DFT results

crystal, case, theory, remark, result
inward diffusion of B at the Co/Si-terminated CoSi2(110) surface, "1.2 B atoms/nm², from its most stable site up to 2.15 Å deep to that 2.15 to 4.3 Å deep", r²SCAN+rVV10 on rescaled rev-vdW-DF2 geometries, not checked against measurements; a host atom moved far off its site; a lower route may have been missed; the saddle leads to a state with a displaced host atom, overall barrier height excluding zero-point energy 1.75 eV
outward diffusion of C at the Si/Ti-terminated TiSi(210) surface, "axes b < c < a, 1.0 C atoms/nm², from its most stable site 2.15 to 4.3 Å deep to that up to 2.15 Å deep", r²SCAN+rVV10 on rescaled rev-vdW-DF2 geometries, not checked against measurements, overall barrier height excluding zero-point energy 1.48 eV
inward B diffusion at Nb(110), "1.6 B atoms/nm², from its most stable site on the surface to that up to 2.15 Å deep", rev-vdW-DF2, not checked against measurements, overall barrier height excluding zero-point energy 0.64 eV; zero-point energy correction to the barrier -0.02 eV; preexponential factor A at 300 °C 5.4e+12 s⁻¹
ScF3 (100) facet at its site of sixfold coordination, "ligand transfer F* + SiCl2(CH3)2 → Cl* + SiFCl(CH3)2, which hands Cl to a top Sc atom (originally bonded to 6 F), 1.62 nm² cell", rev-vdW-DF2//r²SCAN+rVV10, r2SCAN+rVV10 missed its lab check on barriers; a lower path may exist; a more strongly bound state lies off this path; other bonds change too; the barrier may be largely the molecule's release from another site; the saddle covers only part of the step, overall activation barrier including product desorption (maximum energy increase from any state to a subsequent one) 0.82 eV
"Si(111), with one H on each top Si atom", "etch step (*Si)SiH2F + H(g) → *Si• + SiH3F(g) (H• breaking the last Si-Si back bond), 1.15 nm² cell", HSE06-D3(BJ)//r²SCAN+rVV10 with a ωB97M-V cluster correction, r2SCAN+rVV10 missed its lab check on barriers; no saddle was found; semilocal DFT tends to lower or remove radicals' barriers, "overall E_a (max. rise from any state to a later one, incl. desorption) 0.25 eV"
(0001) surface of β-Si3N4 covered with NH2 (6.0 nm⁻²) and NH (6.0 nm⁻²), "reaction N-SiH2(NHtBu)* + H → N-SiH2* + tBuNH2 (ligand's removal by a hydrogen atom; following N-H* + SiH2(NHtBu)2 → N-SiH2(NHtBu)* + tBuNH2; the grafted Si is bonded to one NH of the surface), 1.50 nm² cell", r²SCAN+rVV10, not checked against measurements; includes a rearrangement after desorption; the saddle covers only part of the step, "overall E_a (max. rise from any state to a later state, incl. desorption) 0.44 eV"
fluorinated rutile SnO2(110) (9.3 F/nm²), "ligand transfer F* + Sn(acac)2 → acac* + SnF(acac), which hands acac to a top Sn atom (originally bonded to 5 O and 1 F), 1.29 nm² cell", r²SCAN+rVV10, this method missed its lab check on barriers; a higher saddle may lie on the way; a lower path may exist; a structure isn't fully relaxed; its electronic state is in doubt; sensitive to the slab's thickness; the saddle may be that of another motion, overall activation barrier including product desorption (maximum energy increase from any state to a subsequent one) 3.61 eV
α-AlF3(01-12) plus one AlF3 unit, "ligand transfer F* + Al(CH3)3 → CH3* + AlF(CH3)2, which hands CH3 to the added Al atom (originally bonded to 5 F; already with 2 CH3 in place of as many F), 1.92 nm² cell", HSE06-D3(BJ)//r²SCAN+rVV10, r2SCAN+rVV10 missed its lab check on barriers; a lower path may exist; other bonds change too; the product has a lower form; the saddle may be that of another motion, overall activation barrier including product desorption (maximum energy increase from any state to a subsequent one) 3.24 eV
inward S diffusion at the FM Co(0001) surface, "2.1 S atoms/nm², from its most stable site on the surface to that 2.15 to 4.3 Å deep", BEEF-vdW on rescaled rev-vdW-DF2 geometries, not checked against measurements; the saddle leads to a state with a displaced host atom, overall barrier height excluding zero-point energy 4.54 eV
clean GaAs(110), "etch step *Ga + *AsH2 + HF(g) → *Ga-F + AsH3(g) (HF turning AsH2 into AsH3; once the site has reacted with 2 HF), 1.35 nm² cell", rev-vdW-DF2//r²SCAN+rVV10, not checked against measurements; a better way to the gas may need less, "overall E_a (max. rise from any state to a later one, incl. desorption) 0.86 eV"
inward O diffusion at Pd(111), "the most weakly bound atom of an adsorbed layer of 5.0 O atoms/nm² (3 per cell), with the others left on the surface, from its most stable site up to 2.15 Å deep to that 2.15 to 4.3 Å deep", r²SCAN+rVV10 on rescaled rev-vdW-DF2 geometries, not checked against measurements, overall barrier height excluding zero-point energy 1.78 eV
inward diffusion of N at the Si-terminated IrSi(011) surface, "axes b < a < c, the most weakly bound atom of an adsorbed layer of 5.1 N atoms/nm² (4 per cell), with the others left on the surface, from its most stable site on the surface to that up to 2.15 Å deep", rev-vdW-DF2, "not checked against measurements; the layer reconstructs the surface, and other reconstructions may be lower; metastable, as a structure with two adatoms bonded lies lower; a whole plane shifted sideways, so it may depend on the slab's size; the saddle leads to a state with another adatom moved", overall barrier height excluding zero-point energy 2.37 eV; zero-point energy correction to the barrier -0.01 eV; preexponential factor A at 300 °C 6.9e+12 s⁻¹